DFT results

bixbyite diindium trioxide, Mo at the In position paired with F in an interstitial position, charge +1, spin 1/2, on the In site with 6 O at a mean 2.19 Å, about C1 symmetry, nucleus: Mo with 6 O at 1.85 to 2.18 Å and 1 F at 2.07 Å, part of the defect and with the most spin / r2SCAN on HSE06 geometries (remark: not checked against measurements) / molybdenum-95 NQCC: -4.71 MHz